formula & symmetry & theory & net magnetization [μ_B/atom] \\
\hline
Np$_3$Te$_4$ & #220 & HISS & 1.8 \\